DFT results

r²SCAN gives an O atom (bonded to 1 In, 1 Ga and 2 Zn at 1.95 to 2.10 Å) in amorphous InGaZnO4 (defect-free, quenched sample 1) (remark: such values missed their lab check; a learned potential made the glass) a quadrupole coupling C_Q of ¹⁷O of -1.80 MHz and a field-gradient asymmetry η of 0.77.